Computed values

[HSE06 on r2SCAN geometries] non-crystalline InGaZnO₄, O atom (bonded to 1 In, 2 Ga and 1 Zn; 3.61 Å from the defect) at interstitial H (charge -1; as H on metal; nearest metals Zn at 1.7 Å, Ga at 1.7 Å, Ga at 3.1 Å, In at 3.4 Å and In at 3.4 Å) (remark: such values missed their lab check; a learned potential made the glass; usually not the lowest form at this charge; includes a lasting rearrangement of the glass; the sign means little, as η is near 1): quadrupole coupling C_Q of ¹⁷O = -0.63 MHz